formula & system & functional & remark & smallest bond length d(O–La) [Å] & maximum bond distance r$_{max}$(O–La) [Å] \\
\hline
clean (0001) surface of hexagonal La$_{2}$O$_{3}$ & surface O atom (bonded to 4 La; 1.1 Å below the adsorbate-free surface's top heavy atom) beside reacted SiHCl3 (split into Cl2HSi (on La and O) and Cl (on La)), adsorbed at a surface density of 0.83 × 10¹⁴ per cm² & r²SCAN+rVV10 & other products may be lower & 2.33 & 2.48 \\